Calculated properties

V<sub>2</sub>AlC (space group No. 194), V_Al–B complex by r²SCAN+rVV10 on rescaled r²SCAN geometries (remark: not checked against measurements) → log10 of the vacancy concentration per host atom required to trap 50% of the B at 100 °C -38.8, log10 of the vacancy concentration per host atom required to trap 50% of the B at 400 °C -22.3, log10 of the vacancy concentration per host atom required to trap 50% of the B at 800 °C -14.6
clean InAs(111)B-(2×2) surface, reaction In(CH3)3(g) → In(CH3)2* + CH3* (dissociative adsorption) at two atoms of one trimer (bare As and bare As), cell cross-section 1.92 nm² parallel to the surface by RPBE//r²SCAN+rVV10 (remark: not checked against measurements; other bonds change too) → reaction energy with the separated reactants as the zero of energy, to the product 0.54 eV
clean ZrN(100), ordered monolayer of the carboxylic acid C9H18O2 (R-COOH → RCOO* + ½ H2, R = octyl) by BEEF-vdW on rev-vdW-DF2 geometries (remark: not checked against measurements; a small difference, which magnifies errors) → energy change per molecule added on taking the packing density from 3.18 to 3.82 per nm² (negative if energy is released) -3.3 eV, energy change per molecule added on taking the packing density from 3.82 to 4.77 per nm² (negative if energy is released) -3.0 eV
sapphire (aluminum oxide), Al-site Bi, overall spin moment 1 μB when the defect charge is -1, 0 μB when it is -2 by r2SCAN (remark: such energies were too low in their lab check) → vertical optical transition energy for electron ionization at q = -2 2.13 eV, E<sub>em</sub>^vert (h⁺ capture, initial q = -2) 5.02 eV
dissociation of adsorbed HCOOH into adsorbed COOH and H on Rh(111) with 1.3 preadsorbed Cp ligands per nm², 1.57 nm² of surface per periodic cell by rev-vdW-DF2 → carbon-hydrogen distance in the activated complex (bond being broken) 1.16 Å, rigid-slab imaginary frequency at the first-order saddle point, given as a positive number 257 cm^-1, total net Bader charge of the adsorbed species in the TS geometry -0.31 e, ZPE correction to E<sub>a</sub>,fwd -0.07 eV
beta-Si3N4 (space group P63/m), B on Si's site next to Ge on Si's site, charge 0, spin 1/2, about Cs symmetry, nucleus: N with 3 Si at 1.74 to 1.75 Å, 2.81 Å from the atom with the most spin, mean of 2 alike by r²SCAN on HSE06 geometries (remark: in a test radical the isotropic part was over 25% off the all-electron value) → ¹⁴N isotropic hyperfine coupling constant 7.30 MHz, ¹⁴N dipolar HFCC A<sub>dip</sub> (A∥ = A<sub>iso</sub> + 2A_dip) 5.07 MHz
Ge vacancy near the SiO<sub>2</sub>/Si<sub>0.5</sub>Ge<sub>0.5</sub>(001) interface (Si<sub>0.5</sub>Ge<sub>0.5</sub> strained to Si), 4.9 Å into Si<sub>0.5</sub>Ge<sub>0.5</sub> from interface no. 2, site having 2 Ge and 2 Si atoms as bonding partners by HSE06 (remark: one site in one model; a nearby site is lower; a lower state of another sort isn't counted; the defect moves or rebonds away from this site; not converged with the cell's size; this method missed its lab check; includes rebonding) → vertical trap level above E<sub>V</sub> of Si<sub>0.5</sub>Ge<sub>0.5</sub>, charge state -1 → -2 0.72 eV, E<sub>relax</sub> after vertical transition (-1 → -2) 0.23 eV, vertical trap level above E<sub>V</sub> of Si<sub>0.5</sub>Ge<sub>0.5</sub>, charge state -2 → -1 0.47 eV, E<sub>relax</sub> after vertical transition (-2 → -1) 0.02 eV, mass-weighted displacement ΔQ between charge states -1 and -2 14.5 amu^½ Å
the reaction MoOCl4* + Si* → MoOCl3* + SiCl* on Mo(321) precovered with 5.4 Si per nm², 1.11 nm² cell by rev-vdW-DF2 (remark: this method missed its lab check on clean surfaces' barriers; it may split as it lands; a lower minimum lies just before the saddle; only an estimate, as no saddle converged; the top lies below the separated reactants or products) → E<sub>a</sub> relative to separately adsorbed reactants -0.02 eV